DFT results

Calculations on the (001) Ba₄AsSBr₂ surface in P2/m with r2SCAN+rVV10 yield a surface energy of 0.48 J/m2.
Calculations on Pt₃Pb₂Te₂ in R3̄m with r2SCAN, from the optical spectrum yield a plasma energy of the free electrons of 3.12 eV.
Calculations on Li₆TlPb₃ in P2₁/m with r2SCAN yield a root-mean-square Fermi velocity of 6.55 10⁵ m/s, a plasma frequency along a of 3.48 eV, a plasma frequency along b of 3.94 eV and a plasma frequency along c of 3.13 eV.
Calculations on CuBe₂GaSe₄ in I4̄ with BSE on r2SCAN yield a linear dichroism of the Be K edge of 9.00 Mb and a depth of the Be K edge's first peak under the conduction band by the Bethe-Salpeter equation of -1.1 eV.
Calculations on Ga₂AlN₃ in Cmc2₁ with MPB, on r2SCAN with the gap of HSE06 yield a least pitch of two waveguides at 532 nm of 790 nm.
With r2SCAN, we obtain for the (0001) LuTiB₄ surface in P6/mmm a work function of 3.27 eV.
Calculations on Ni5Ge3 in C2/c with r2SCAN, for the best-conducting or the mean polarisation (remark: above a zero of ε1 at 2.52 eV that is too damped to count) yield an energy of the lowest plasmon for the best-conducting or the mean polarisation of 18.17 eV.
Calculations on cubic dimagnesium germanide with strained cells' stresses (r2SCAN+rVV10) yield a longitudinal modulus, as AMSET was given it of 124 GPa.